With r2SCAN+rVV10, we obtain for one N2 molecule in amorphous phase of Nb2O5 (at one cell's bottleneck, in a ring of 5 Nb and 5 O atoms, centred 1.98 Å from the nearest atom of the undisturbed glass, closest contact N to O 2.29 Å, at the transition state) (remark: a learned potential made the glass; bonds of the glass change) a highest harmonic vibrational wavenumber of the guest in the rigid glass of 2410 1/cm, a 2nd highest harmonic normal-mode frequency of the gas species with the glass network fixed of 400 1/cm, a 3rd highest harmonic frequency of the guest (host atoms fixed) of 350 1/cm, a 4th largest harmonic wavenumber of the guest species with the host immobilized of 320 1/cm and a 5th largest harmonic wavenumber of the guest species with the host immobilized of 210 1/cm.
Calculations on one CO molecule in amorphous phase of GeS2 (at one cell's bottleneck, in a ring of 8 Ge and 8 S atoms, centred 2.48 Å from the nearest atom of the undisturbed glass, closest contact O to S 2.95 Å, at the transition state) with r2SCAN+rVV10 (remark: a learned potential made the glass) yield a highest harmonic vibrational wavenumber of the guest in the rigid glass of 2150 1/cm, a 2nd highest harmonic normal-mode frequency of the gas species with the glass network fixed of 210 1/cm, a 3rd highest harmonic frequency of the guest (host atoms fixed) of 170 1/cm, a 4th largest harmonic wavenumber of the guest species with the host immobilized of 110 1/cm and a 5th largest harmonic wavenumber of the guest species with the host immobilized of 80 1/cm.
With r2SCAN+rVV10, we obtain for one H2 molecule in amorphous phase of HfAl2O5 (most favorable site in one cell, center to nearest glass atom 2.39 Å before insertion, shortest contact after insertion 2.16 Å for H–O, no thermal motion) (remark: a learned potential made the glass; for the intact gas, which may also react with the glass) a highest harmonic vibrational wavenumber of the guest in the rigid glass of 4300 1/cm, a 2nd highest harmonic normal-mode frequency of the gas species with the glass network fixed of 610 1/cm, a 3rd highest harmonic frequency of the guest (host atoms fixed) of 570 1/cm, a 4th largest harmonic wavenumber of the guest species with the host immobilized of 470 1/cm, a 5th largest harmonic wavenumber of the guest species with the host immobilized of 420 1/cm and a 6th largest harmonic wavenumber of the guest species with the host immobilized of 220 1/cm.